First-principles data

Task: estimate the SevenNet-l3i5 (machine-learned potential) result for Cs₂Li₂RhO₄ (Immm).
Answer: wavenumber of the lowest-lying optical phonon at the Brillouin zone centre (negative if imaginary) 24.32 cm⁻¹

Task: estimate the PBEsol result for In₂SbSe (R3̄m).
Answer: E_form -0.22 eV per atom

Q: What does PBEsol give for Hf₃Mn₂Ag (P4/mmm)?
A: The average volume per atom is 16.5 Å³ per atom.

Task: estimate the LDA result for Nb3Co2NiSi3 (P3m1) (+2% uniaxial strain along [0001]).
Answer: mean density of states in a window of roughly ±0.2 eV centred on EF 0.410 states/eV per atom

Q: What does optB88-vdW give for BaZrTi₂O₇ (C2)?
A: The average volume per atom is 15.5 Å³ per atom.

Q: What does HSE06 give for Sr₂OTe (P4/nmm)?
A: The calculated band gap is 2.84 eV.

Task: estimate the PBEsol result for La₄Pt₂Pd₂As₃P (C2) (under biaxial strain of -2% in the (001) plane).
Answer: average volume per atom 21.0 Å³ per atom

Q: What does M06-SX give for Ag₃Cu₅ (P2/m)?
A: The calculated band gap is 0.00 eV.

Task: estimate the PBEsol result for Ti₅In₃ (P6₃/mcm).
Answer: mean density of states in a window of roughly ±0.4 eV centred on EF 1.180 states/eV per atom

Task: estimate the PBEsol result for HgMg3S3Te (R3m).
Answer: E_form -1.00 eV per atom

Q: What does PET-MAD-S 1.6 (machine-learned potential) give for Y₃InN₂ (P6₃/mmc)?
A: The polycrystalline shear modulus in the Voigt-Reuss-Hill approximation is 69.11 GPa, the polycrystalline Young's modulus (Hill) is 170.8 GPa, the C11 is 205.0 GPa, the C12 is 72.51 GPa, the C13 is 48.93 GPa and the C33 is 218.4 GPa.

Q: What does r2SCAN give for ScMn₃Pd₁₂ (P4/mmm)?
A: The mean density of states in a window of roughly ±0.4 eV centred on EF is 0.710 states/eV per atom, the spin polarization near the Fermi level is -15.88 % and the maximum site-projected spin moment is 4.110 μ_B.

Task: estimate the SevenNet-l3i5 (machine-learned potential) result for InGaSb₂ (R3̄m).
Answer: average volume per atom 26.8 Å³ per atom

Q: What does r²SCAN+D3(BJ) give for Hf₃PtSe₈ (P3̄m1) (under biaxial strain of -1.5% in the (0001) plane)?
A: The average volume per atom is 23.7 Å³ per atom.

Q: What does r2SCAN give for Zr₆WPd (I4/mmm)?
A: The E_form is -0.09 eV per atom.

Q: What does rev-vdW-DF2 give for Hf₃ZrS₈ (R3̄m) ([11̄00] axis strained by +3.6%, remaining dimensions unchanged) (remark: doubtful: two programs disagree under rev-vdW-DF2)?
A: The elastic strain energy is 11.67 meV per atom.